NiPt (P4/nmm) was studied in r2SCAN meta-GGA, where its interband part of Im ε(ω) at a photon energy of 0.5 eV equals 109, its interband part of Im ε(ω) at a photon energy of 0.75 eV equals 71, its interband part of Im ε(ω) at a photon energy of 1 eV equals 47, its interband part of Im ε(ω) at a photon energy of 1.25 eV equals 34, its interband part of Im ε(ω) at a photon energy of 1.5 eV equals 30 and its interband part of Im ε(ω) at a photon energy of 2 eV equals 18.
Within r2SCAN meta-GGA, Au5In (Cmmm) is found to have an interband part of Im ε(ω) at a photon energy of 3 eV of 7.3 and an interband part of Im ε(ω) at a photon energy of 5 eV of 4.8.
perovskite-type GdRh3B was studied in r2SCAN meta-GGA, where its interband part of Im ε(ω) at a photon energy of 3 eV equals 14 and its interband part of Im ε(ω) at a photon energy of 5 eV equals 9.5.
Within r2SCAN meta-GGA, SrCuAu4Al2 (R-3m) is found to have an interband part of Im ε(ω) at a photon energy of 3 eV of 6.9 and an interband part of Im ε(ω) at a photon energy of 5 eV of 4.1.
Within r2SCAN meta-GGA, A15 Fe (Pm-3n) is found to have an interband part of Im ε(ω) at a photon energy of 0.5 eV of 49, an interband part of Im ε(ω) at a photon energy of 0.75 eV of 24, an interband part of Im ε(ω) at a photon energy of 1 eV of 24, an interband part of Im ε(ω) at a photon energy of 1.25 eV of 23, an interband part of Im ε(ω) at a photon energy of 1.5 eV of 24 and an interband part of Im ε(ω) at a photon energy of 2 eV of 26.
ScNbW4 (F-43m) was studied in r2SCAN meta-GGA, where its interband part of Im ε(ω) at a photon energy of 3 eV equals 21 and its interband part of Im ε(ω) at a photon energy of 5 eV equals 15.
Ra3GaN3 (P6_3/m) was studied in r²SCAN+rVV10, where its interband part of Im ε(ω) at a photon energy of 3 eV equals 6.6 and its interband part of Im ε(ω) at a photon energy of 5 eV equals 4.1.
Within r²SCAN+rVV10, K6PtAs2 (R-3m) is found to have an interband part of Im ε(ω) at a photon energy of 3 eV of 5.1 and an interband part of Im ε(ω) at a photon energy of 5 eV of 4.9.
Ta2IrAu (P4/mmm) was studied in r2SCAN meta-GGA, where its interband part of Im ε(ω) at a photon energy of 3 eV equals 15 and its interband part of Im ε(ω) at a photon energy of 5 eV equals 12.
Within r2SCAN meta-GGA, Ba2CuAu3Sn4 (P-4m2) is found to have an interband part of Im ε(ω) at a photon energy of 3 eV of 12 and an interband part of Im ε(ω) at a photon energy of 5 eV of 6.0.
Within r²SCAN+rVV10, La5PtSb2 (Pbam) is found to have an interband part of Im ε(ω) at a photon energy of 3 eV of 9.2 and an interband part of Im ε(ω) at a photon energy of 5 eV of 8.7.
Within r2SCAN meta-GGA, Nb2(PO4)3 (C2/c) is found to have an interband part of Im ε(ω) at a photon energy of 3 eV of 0.00 and an interband part of Im ε(ω) at a photon energy of 5 eV of 4.3.